Formula & Symmetry & Case & Method & Calculated maximum gap around the Fermi energy [eV] & Calculated energy gap between occupied and unoccupied states [eV] \\
\hline
Ti$_{3}$Si$_{5}$C$_{8}$ & P3m1, trigonal & P incorporated on the Si sublattice (P$_{Si}$) (site 1 of 5), 5% P substitution & BLYP & 0.756 & 0.000 \\
CoIrV$_{2}$Ge$_{2}$ & Pm, monoclinic & Nb incorporated on the vanadium sublattice (Nb$_{V}$) (site 2 of 8), substitution level 1/16 & DD-r2SCANH & 0.809 & 0.809 \\